First-principles data

crystal	case	method	remark	result
a-SiO2 surface with an areal OH density of 4.1 × 10¹⁴ cm⁻²	reaction O-H* + O-Ti(OEt)3* → (O)2Ti(OEt)2* + EtOH (later ligand exchange; following O-H* + Ti(OEt)4 → O-Ti(OEt)3* + EtOH; the grafted Ti is bonded to one O of the surface), 1.45 nm² supercell	rev-vdW-DF2//r2SCAN+rVV10	r2SCAN+rVV10 missed its lab check on barriers; may be largely strain; one patch of a glass that a learned potential made	energy barrier 0.69 eV; reverse energy barrier from the product state before desorption 0.51 eV; overall kinetic barrier (largest E_later − E_earlier over all pairs of states, counting desorption) 1.12 eV
AlOF (amorphous)	ligand transfer F* + SiCl3(CH3) → Cl* + SiFCl2(CH3), which hands Cl to a top Al atom (originally bonded to 4 F and 2 O), 1.39 nm² surface cell	RPBE//r2SCAN+rVV10	r2SCAN+rVV10 missed its lab check on barriers; one site of one small amorphous model; the barrier may be largely the molecule's release from another site; the starting site has a lower form	activation energy from the adsorbed state 1.51 eV; ETS − E_separated reactants 1.74 eV; transition-state energy relative to the adsorbed products 1.63 eV; overall barrier height with desorption, max(Ej − Ei) for state j after state i 1.74 eV
GeSe in the amorphous state	reaction Ge-Se + NH3 → Ge-NH2 + H-Se of one molecule with one Ge-Se bond, at the bond giving the lowest saddle point located	r2SCAN on r2SCAN+rVV10 geometries	barely checked against measurements; a learned potential made the glass; probably about 0.2 eV too low, to judge by coupled cluster on molecules	ΔE‡ relative to the molecule's lowest minimum beside the bond 1.40 eV
(2×1) Ge(100) with Cl on every dimer atom, one each	etch step (*Ge)2(*GeCl)GeCl + F(g) → (*Ge)2GeClF + *GeCl• (F• breaking the Ge-Ge dimer bond), 1.28 nm² surface cell	RPBE//r2SCAN+rVV10	r2SCAN+rVV10 missed its lab check on barriers; a barrierless path may exist; a lower path may exist; any barrier to the etchant's arrival is left out; its electronic state is in doubt; semilocal DFT tends to lower or remove radicals' barriers; the saddle covers only a later part of the step	ΔE‡ relative to the initial state 0.35 eV; ETS − E_separated reactants -2.40 eV
N-adatom-decorated InN(0001)-(2×2) covered with H apart from the reacting site	reaction Cl* + H* → HCl(g) (recombinative desorption) at an adatom and the nearest rest atom (N-H and In-Cl), 1.30 nm² surface cell	RPBE//r2SCAN+rVV10	r2SCAN+rVV10 missed its lab check on barriers; a structure isn't fully relaxed; no saddle was found	reaction barrier 3.48 eV
5-fold site on the GaF3(01-12) surface	ligand transfer F* + SiCl3(CH3) → Cl* + SiFCl2(CH3), which hands Cl to a top Ga atom (originally bonded to 5 F), 2.01 nm² surface cell	RPBE//r2SCAN+rVV10	r2SCAN+rVV10 missed its lab check on barriers	activation energy from the adsorbed state 0.59 eV; ETS − E_separated reactants 0.89 eV; transition-state energy relative to the adsorbed products 0.65 eV
clean GaAs(001)-β2(2×4)	reaction H2O(g) → OH* + H* (dissociative adsorption; OH goes to the Ga atom and H to the As atom) at a threefold atom at the trench's edge and the dimer atom that it bears (bare Ga and bare As), 2.55 nm² surface cell	r2SCAN+rVV10	this method missed its lab check on barriers	activation energy from the adsorbed state 1.27 eV; ETS − E(separated reactants) 0.39 eV; barrier for the reverse reaction 1.01 eV
zb-ZnS(110), bare	etch step SOCl2(g) → Cl (on 1 Zn) + SOCl (on 1 S) (SOCl2 breaking its S-Cl bond), 1.22 nm² surface cell	rev-vdW-DF2//r2SCAN+rVV10	not checked against measurements; the saddle may be that of another motion	activation energy from the adsorbed state 0.21 eV; ETS − E_separated reactants -0.39 eV; reverse activation barrier, Ea,rev 0.03 eV; maximum energy climb along the reaction path, from any state to a later one 0.21 eV
pristine β-Si3N4(0001)	etch step *Si + *NH2 + HBr(g) → *Si-Br + NH3(g) (HBr turning NH2 into NH3; once the site has reacted with 2 HBr), 1.50 nm² surface cell	r2SCAN+rVV10	not checked against measurements; the surface is metastable, as it has a lower form	activation energy from the adsorbed state 0.66 eV; energy of the transition state with respect to the infinitely separated reactants -0.20 eV; backward activation energy Ea,b (adsorbed products as reference) 1.97 eV
(100)-(2×1) Si0.5Ge0.5 with one Cl on each dimer atom	etch step (*Ge)SiCl3 + Cl(g) → *Ge• + SiCl4(g) (Cl• breaking the last Si-Ge back bond, from the Si side; once the site has reacted with 2 Cl2), at a site where one Si atom starts bonded to Cl at 2.07, Cl at 2.07, Cl at 2.09, Cl at 2.68, Ge at 2.55 Å, 1.22 nm² cell	HSE06-D3(BJ)//r2SCAN+rVV10	this method missed its lab check on barriers; includes the strain of a crowded layer; one random arrangement of the alloy; semilocal DFT tends to lower or remove radicals' barriers	activation energy from the adsorbed state 0.55 eV
MgSiO3 in the amorphous state	reaction Si-O + H2 → Si-H + H-O of one molecule with one Si-O bond, scission of one typical 1.63 Å bond, first shell of attacked Si: 4 O, of departing O: 1 Si + 2 Mg, O-centered angles involving this bond 117° and 125°	r2SCAN on r2SCAN+rVV10 geometries	barely checked against measurements; a learned potential made the glass; other bonds change too; probably about 0.2 eV too low, to judge by coupled cluster on molecules; the search is unsure in glasses with a metal; the highest of 3 saddles; includes the molecule's move from another atom, where it may react more easily; a higher saddle may lie on the way	ΔE‡ relative to the molecule's lowest minimum beside the bond 2.12 eV
OH-covered a-InGaZnO4 with 6.9 OH nm⁻²	reaction O-H* + O-Ta(NtBu)(NEt2)2* → (O)2Ta(NtBu)(NEt2)* + HNEt2 (later ligand exchange; following O-H* + Ta(NtBu)(NEt2)3 → O-Ta(NtBu)(NEt2)2* + HNEt2; the grafted Ta is bonded to two O of the surface), 1.16 nm² surface cell	RPBE//r2SCAN+rVV10	r2SCAN+rVV10 missed its lab check on barriers; a higher saddle may lie on the way; a lower path may exist; one patch of a glass that a learned potential made	reaction barrier 0.76 eV; energy barrier of the reverse surface reaction, from adsorbed products 0.01 eV; overall kinetic barrier for reaction and desorption (largest cumulative climb between any state and a later one) 0.76 eV
otherwise adsorbate-free GaSb(110) surface	reaction Ga(C2H5)2* → GaC2H5* + H* + C2H4(g) (β-hydride elimination; the group's β H atom goes to a surface Ga atom that is three or more bonds from its site) at two bonded surface atoms (Ga-H and Sb-Ga(C2H5)2), 1.58 nm² surface cell	RPBE//r2SCAN+rVV10	not checked against measurements	reaction barrier 1.43 eV; energy barrier of the reverse surface reaction, from adsorbed products 0.60 eV; overall kinetic barrier for reaction and desorption (largest cumulative climb between any state and a later one) 1.43 eV
chlorinated monoclinic HfO2(-111) surface at a Cl coverage of 9.2 nm⁻²	ligand transfer Cl* + H(Me2amd) → Me2amd* + HCl (Me2amd = N,N'-dimethylacetamidinate), which hands Me2amd to a top Hf atom (originally bonded to 4 O and 3 Cl), 1.31 nm² surface cell	ωB97M-V//r2SCAN+rVV10	r2SCAN+rVV10 missed its lab check on barriers; a lower path may exist; a surface atom is also pulled from its site; includes the strain of a crowded layer; the saddle may be that of another motion	activation energy from the adsorbed state 2.45 eV; ETS − E_separated reactants 1.90 eV
H-terminated 3C-SiC(001)-(2×1)	reaction CH4(g) + H* → CH3* + H2(g) (exchange with a surface group; the two bonds swap partners) at a surface Si atom, 1.52 nm² surface cell	rev-vdW-DF2//r2SCAN+rVV10	not checked against measurements	activation energy from the adsorbed state 3.25 eV; ETS − E(separated reactants) 3.14 eV; energy barrier of the reverse surface reaction, from adsorbed products 2.87 eV; overall kinetic barrier for reaction and desorption (largest cumulative climb between any state and a later one) 3.25 eV
hydroxylated cubic bixbyite In2O3(111) with 3.4 bridging OH groups per nm²	reaction (O)2InMe* + H2O → (O)2In(OH)* + CH4 (co-reactant's ligand exchange; following O-H* + InMe3 → O-InMe2* + CH4 and then O-H* + O-InMe2* → (O)2InMe* + CH4; the grafted In is bonded to three O of the surface), 1.78 nm² surface cell	rev-vdW-DF2//r2SCAN+rVV10	r2SCAN+rVV10 missed its lab check on barriers; the barrier may be largely the molecule's release from another site	activation energy from the adsorbed state 1.77 eV; ETS − E(separated reactants) 1.01 eV; energy barrier of the reverse surface reaction, from adsorbed products 1.34 eV
α-AlF3(01-12) with one added AlF3 unit	ligand transfer F* + Zn(acac)2 → acac* + ZnF(acac), which hands acac to the added Al atom (originally bonded to 5 F), 1.92 nm² cell	r2SCAN+rVV10	this method missed its lab check on barriers; a higher saddle may lie on the way; a lower path may exist; the barrier may be largely the molecule's release from another site; the products lie above the transition state; the saddle covers only part of the step	activation energy from the adsorbed state 1.68 eV; ETS − E_separated reactants -0.56 eV
clean Ge(001)-2×1	reaction SiH3CH3(g) → SiH2CH3* + H* (dissociative adsorption; SiH2CH3 goes to the P atom and H to the Ge atom) at the two atoms of one dimer (bare Ge and bare P), 2.56 nm² cell	RPBE//r2SCAN+rVV10	r2SCAN+rVV10 missed its lab check on barriers	activation energy from the adsorbed state 0.53 eV; ETS − E(separated reactants) 0.55 eV; barrier for the reverse reaction 1.32 eV
Si2N2O in the amorphous state	reaction Si-O + CH3OH → Si-OCH3 + H-O of one molecule with one Si-O bond, scission of a representative 1.64 Å bond, with 1 O and 3 N around the attacked silicon and 2 Si subtending 128° at the leaving oxygen	r2SCAN on r2SCAN+rVV10 geometries	barely checked against measurements; a learned potential made the glass; other bonds change too; probably about 0.2 eV too low, to judge by coupled cluster on molecules; includes the molecule's move from another atom, where it may react more easily; the attacked bond doesn't fully break	ΔE‡ relative to the molecule's lowest minimum beside the bond 2.91 eV
Si(100)-(2×1), with one H on each dimer atom	reaction Si-H* + Ti(NMe2)4 → Si-NMe2* + TiH(NMe2)3 (ligand's swap with surface hydrogen), 1.18 nm² cell	r2SCAN+rVV10	not checked against measurements	activation energy from the adsorbed state 0.93 eV; barrier height measured from the separated reactants 0.26 eV; reverse energy barrier from the product state before desorption 0.41 eV; overall kinetic barrier (largest E_later − E_earlier over all pairs of states, counting desorption) 1.13 eV
hydroxylated anatase TiO2(001), with 4.7 terminal OH per nm²	reaction O-H* + Ti(NEt2)4 → O-Ti(NEt2)3* + HNEt2 (first ligand exchange), 1.28 nm² cell	RPBE//r2SCAN+rVV10	r2SCAN+rVV10 missed its lab check on barriers; a barrierless path may exist; a higher saddle may lie on the way; a lower path may exist; crowded by its periodic images; no saddle was found	ΔE‡ (from the start of the path) -0.48 eV; overall kinetic barrier for reaction and desorption (largest cumulative climb between any state and a later one) 0.92 eV
α-Al2O3 (0001) surface without adsorbates	etch step CF3I(g) → CF3 (on 1 O) + I (on 1 Al), with the surface's O-Al and O-Al formed (CF3I breaking its C-I bond), 1.37 nm² surface cell	r2SCAN+rVV10	not checked against measurements; the saddle may be that of another motion	activation energy from the adsorbed state 1.96 eV; energy of the transition state with respect to the infinitely separated reactants 1.30 eV; reverse activation barrier 2.97 eV
bare GaN(10-10)	reaction NH3(g) → NH2* + H* (dissociative adsorption; NH2 goes to the In atom and H to the N atom) at two bonded surface atoms (bare In and bare N), 1.32 nm² surface cell	ωB97M-V//r2SCAN+rVV10	r2SCAN+rVV10 missed its lab check on barriers	activation energy from the adsorbed state 0.91 eV; ETS − E(separated reactants) -0.79 eV; barrier for the reverse reaction 1.39 eV
hydroxylated rutile SnO2(110), with 4.7 terminal OH and 4.7 bridging OH per nm²	reaction O-SnI3* + H2O → O-SnI2(OH)* + HI (co-reactant's ligand exchange; following O-H* + SnI4 → O-SnI3* + HI; the grafted Sn is bonded to one O and one OH of the surface), 1.29 nm² cell	r2SCAN+rVV10	this method missed its lab check on barriers; sensitive to the slab's thickness; the saddle may be that of another motion	activation energy from the adsorbed state 1.18 eV; barrier height measured from the separated reactants 0.48 eV; reverse energy barrier from the product state before desorption 0.01 eV; overall kinetic barrier (largest E_later − E_earlier over all pairs of states, counting desorption) 1.45 eV
otherwise clean Ge(001)-(2×1) surface	reaction Br* + H* → HBr(g) (recombinative desorption) at the two atoms of one dimer (Ge-Br and Sn-H), 2.56 nm² surface cell	r2SCAN+rVV10	this method missed its lab check on barriers	reaction barrier 1.41 eV; energy barrier of the reverse surface reaction, from adsorbed products 0.03 eV; overall kinetic barrier for reaction and desorption (largest cumulative climb between any state and a later one) 1.75 eV
H-covered diamond(110)	reaction CH3(g) + H* → CH4(g) (abstraction by a radical) at a surface C atom, 1.07 nm² cell	r2SCAN+rVV10	this method missed its lab check on barriers	activation energy from the adsorbed state 0.37 eV; ETS − E(separated reactants) 0.23 eV; energy barrier of the reverse surface reaction, from adsorbed products 0.88 eV; overall kinetic barrier for reaction and desorption (largest cumulative climb between any state and a later one) 0.37 eV
otherwise H-covered AlN(0001)	reaction H2O(g) + C2H5* → OH* + C2H6(g) (exchange with a surface group; the molecule's H atom bonds to the surface group's C atom, and the rest of the molecule stays on the surface) at a surface Al atom, H on three top atoms in four, a neighbouring Al bears H, 1.00 nm² cell	rev-vdW-DF2//r2SCAN+rVV10	not checked against measurements; the surface rearranged as it relaxed	activation energy from the adsorbed state 0.97 eV; barrier height measured from the separated reactants -0.99 eV; reverse energy barrier from the product state before desorption 1.20 eV
CdF2(111)	ligand transfer F* + TiCl4 → Cl* + TiFCl3, which hands Cl to a top Cd atom (originally bonded to 7 F), 1.50 nm² surface cell	rev-vdW-DF2//r2SCAN+rVV10	r2SCAN+rVV10 missed its lab check on barriers; a higher saddle may lie on the way	activation energy from the adsorbed state 0.50 eV; ETS − E_separated reactants -0.71 eV; transition-state energy relative to the adsorbed products 1.06 eV
H-precovered GaN(0001)	reaction GeH4(g) + H* → GeH3* + H2(g) (exchange with a surface group; the molecule's H atom bonds to the surface group's H atom, and the rest of the molecule stays on the surface) at a surface Ga atom, H adatoms at 0.75 per surface atom, 1.05 nm² cell	HSE06-D3(BJ)//r2SCAN+rVV10	not checked against measurements	activation energy from the adsorbed state 1.01 eV; ETS − E(separated reactants) 0.26 eV; energy barrier of the reverse surface reaction, from adsorbed products 0.79 eV
otherwise clean InAs(001)-β2(2×4)	reaction PH3(g) + Cl* → PH2* + HCl(g) (exchange with a surface group; the molecule's H atom bonds to the surface group's Cl atom, and the rest of the molecule stays on the surface) at a surface In atom at the trench's edge, a neighbouring As bears H, 2.96 nm² cell	r2SCAN+rVV10	not checked against measurements; the saddle may be that of another motion	activation energy from the adsorbed state 1.33 eV; ETS − E(separated reactants) 0.50 eV; energy barrier of the reverse surface reaction, from adsorbed products 0.00 eV; overall kinetic barrier for reaction and desorption (largest cumulative climb between any state and a later one) 1.94 eV
TiSi2O6 in the amorphous state	reaction Si-O + H2O → Si-OH + H-O of one molecule with one Si-O bond, average of 3 typical bonds	PBE0-D3(BJ) on r2SCAN+rVV10 geometries	barely checked against measurements; a learned potential made the glass; probably about 0.2 eV too low, to judge by coupled cluster on molecules; the search is unsure in glasses with a metal; at some sites the attacked bond doesn't fully break; at some sites a higher saddle may lie on the way; at some sites it includes the molecule's move from another atom, where it may react more easily	ΔE‡ relative to the molecule's lowest minimum beside the bond 1.78 eV
MgO(100) surface without adsorbates	reaction WF6 → WF5* + F* (dissociative adsorption), 1.41 nm² surface cell	ωB97M-V//r2SCAN+rVV10	r2SCAN+rVV10 missed its lab check on barriers	activation energy from the adsorbed state 1.32 eV; ETS − E(separated reactants) -0.88 eV; barrier for the reverse reaction 2.37 eV